DFT results

tetragonal intermetallic VNi₂Al (P4/mmm) by LDA => density of states within about 0.2 eV of the Fermi level 0.916 states/eV per atom, mean Fermi velocity 3.248 10⁵ m/s
cubic intermetallic TaMnRuGa(110) surface (F4̄3m), 8.5 Å thick by LDA => density of states within about 0.2 eV of the Fermi level 0.760 states/eV per atom, spin polarisation near the Fermi level -33.36 %, largest spin moment on one atom 2.659 μB
BaPtNiAl5 (Imm2) by PBEsol => density of states within about 0.2 eV of the Fermi level 0.325 states/eV per atom, shear modulus (Hill average) 52.54 GPa, Young's modulus (Hill average) 129.1 GPa, Poisson's ratio (Hill average) 0.228, longitudinal speed of sound in a polycrystal 5.062 km/s, transverse speed of sound in a polycrystal 3.004 km/s
orthorhombic intermetallic Pt₃Ni₂Al(010) surface (Cmmm), 5.8 Å thick by PBEsol => density of states within about 0.2 eV of the Fermi level 1.247 states/eV per atom, spin polarisation near the Fermi level -46.44 %, largest spin moment on one atom 0.690 μB
Sc3Zr2Co2 (C2/m), (001) surface, 22.3 Å film by r2SCAN => density of states within about 0.2 eV of the Fermi level 1.148 states/eV per atom
cobalt diselenide, (001) thin film, thickness: approx. 10 Å by r2SCAN => density of states within about 0.2 eV of the Fermi level 0.740 states/eV per atom
rhombohedral Sn₂AsTe(112̄0) surface (R3m), 4.1 Å thick by r2SCAN => density of states within about 0.2 eV of the Fermi level 0.284 states/eV per atom
manganese germanide (Mn₂Ge), (101̄0) thin film, ~14 Å thick, outermost Mn replaced by Ti by r2SCAN (remark: doubtful) => density of states within about 0.2 eV of the Fermi level 0.522 states/eV per atom, spin polarisation near the Fermi level -9.26 %, largest spin moment on one atom 3.395 μB
trigonal intermetallic TiNb₂Ru₃(101̄0) surface (P3̄m1), 7.6 Å thick by r2SCAN+SOC => density of states within about 0.2 eV of the Fermi level 0.761 states/eV per atom
Cu4As (I4/m), (110) surface, 8.2 Å film by r2SCAN => density of states within about 0.2 eV of the Fermi level 0.325 states/eV per atom
NiAsS (Pca21), (010) surface, 11.2 Å film by HSE06 => density of states within about 0.2 eV of the Fermi level 0.396 states/eV per atom
cubic intermetallic TiPtCuAl(110) surface (F4̄3m), 6.5 Å thick by r2SCAN+SOC => density of states within about 0.2 eV of the Fermi level 0.657 states/eV per atom
trigonal titanium vanadium nitride (TiVN) (P3m1), (112̄0) facet, 8.7 Å thick by optB88-vdW => density of states within about 0.2 eV of the Fermi level 0.647 states/eV per atom, spin polarisation near the Fermi level 9.57 %, largest spin moment on one atom 0.865 μB
monoclinic intermetallic W₂Mo₂Co(010) surface (Cm), 6.3 Å thick by HSE06 => density of states within about 0.2 eV of the Fermi level 0.572 states/eV per atom, spin polarisation near the Fermi level 3.03 %, largest spin moment on one atom 2.088 μB
trigonal intermetallic Pt₂NiCuAl₆(112̄0) surface (P3m1), 8.3 Å thick by r2SCAN => density of states within about 0.2 eV of the Fermi level 0.326 states/eV per atom
FeCo5Al6 (Cmmm), (010) surface, 18.0 Å film by r2SCAN-L => density of states within about 0.2 eV of the Fermi level 0.450 states/eV per atom